- Al5P2Sb3 [R3m], neutral P vacancy (site 2 of 2), 70-atom cell, from the pure elements: r2SCAN+D3(BJ)-ATM (remark: doubtful) ΔE$_{f}$ 4.06 eV
- La$_{3}$CoGa$_{3}$Sn$_{2}$ [P-62m], (10-10) surface plane, film thickness 12.8 Å: GGA-PBEsol DOS near E$_{F}$ (about ±0.2 eV) 0.688 states/eV per atom
- CoNbGe$_{2}$ [P4/nmm], (100) surface plane, film thickness 3.7 Å: HSE calculated energy gap 0.00 eV
- Mg9Si5 [P63/m], Sb substituting for Mg (11-fold site), 1 in 18: r²SCAN lattice constant a 7.186 Å, c lattice constant 12.33 Å, average of the 11 shortest interatomic distances from the doping site 3.164 Å, relative variation of the volume per atom 1.593 %